## amorphous SiO₂ with an areal fluorine density of 4.1 atoms/nm², etch step (*O)2SiF2 + CHF3(g) → (*O)SiF3 + *OCHF2 (CHF3 breaking the Si-O back bond; once the site has reacted with 1 HF), cleavage of the 1.60 Å bond of the Si initially coordinated by F at 1.56 and 1.57 Å and O at 1.60 and 1.60 Å, cell area 1.45 nm²
r²SCAN+rVV10 results
remark: one patch of a glass that a learned potential made; one site of one small amorphous model; the surface is metastable, as it has a lower form
ΔZPE‡ (relative to the adsorbed state): -0.06 eV
transition-state ZPVE relative to that of the separated reactants: -0.03 eV
ΔZPE_ads (before reaction): 0.03 eV
vibrational zero-point correction to the product energy with respect to the infinitely separated reactants: 0.03 eV

## Ge(001)-(2×1) with all other surface sites capped by Cl, reaction Ge2H6(g) → Ge2H5* + H* (dissociative adsorption) at the two atoms of one dimer (bare Ge and bare Ge), surface cell area 2.56 nm²
r²SCAN+rVV10 results
ΔZPE‡ (transition state minus adsorbed state): -0.02 eV
change in the transition-state energy on including ZPE, versus separated reactants: -0.02 eV
ΔE_ZPE of adsorption, prior to reaction: 0.00 eV
ΔE_ZPE of the product state, referenced to the separated reactants: 0.05 eV

## amorphous Si₃N₄ surface terminated with 4.3 NH₂ and 4.3 NH per nm², etch step (*N)2(*NH)Si(NH2) + HF(g) + H2O(g) → (*N)(*NH)SiF(NH2) + *NH + H2O(g) (HF breaking the Si-N back bond (to *N), with H2O as the proton's relay), four-coordinate Si site, Si-N = 1.71/1.71/1.81/1.85 Å in the initial state, 1.81 Å bond dissociates, 1.16 nm² periodic cell
r²SCAN+rVV10 results
remark: one patch of a glass that a learned potential made; one site of one small amorphous model; the surface is metastable, as it has a lower form
ΔZPE‡ (relative to the adsorbed state): -0.10 eV
transition-state ZPVE relative to that of the separated reactants: 0.08 eV
ZPE correction to the coadsorption energy of both molecules before reaction: 0.19 eV